- Rb$_2$Ge$_2$Se$_5$ (Cmcm), gap: HSE06, wavelength: 589, thickness: 500: r²SCAN with spin-orbit coupling, by independent particles and with the shift to HSE06's gap absorption coefficient at 589 nm with SOC 0.00 per μm